DFT results

Crystal  Symmetry  Case  Functional  Maximum atomic moment m_max within PBEsol+U+V [μB]
Mn4NCl5  C2/m  element: Mn  PBEsol+U+V (U and V by linear response)  4.13
NiScF6  R-3, rhombohedral  element: Ni  PBEsol+U+V (U and V by linear response)  2.18
RbLiOs2O6  P6_3/mmc, hexagonal  element: Os  PBEsol+U+V (U and V by linear response)  1.11
BaCo(CO3)2  R-3m, rhombohedral  -  PBEsol+U+V (U and V by linear response)  2.63
K2CoPdF6  P4/m, tetragonal  element: Pd  PBEsol+U+V (U and V by linear response)  2.59
CsFeO2  I-42d, tetragonal  element: Fe  PBEsol+U+V (U and V by linear response)  3.58
Cs7V2I5Br6  C2/m, monoclinic  element: V  PBEsol+U+V (U and V by linear response)  2.57
NiMn2O4  Imma  element: Mn  PBEsol+U+V (U and V by linear response)  3.97
calcite-type FeBO3  -  element: Fe  PBEsol+U+V (U and V by linear response)  3.99
wurtzite MnO  P63mc  element: Mn  PBEsol+U+V (U and V by linear response)  4.04
Ba2Co2O5  C2/c  element: Co  PBEsol+U+V (U and V by linear response)  2.60
Sr2CrRuO6  R-3, rhombohedral  element: Cr  PBEsol+U+V (U and V by linear response)  2.35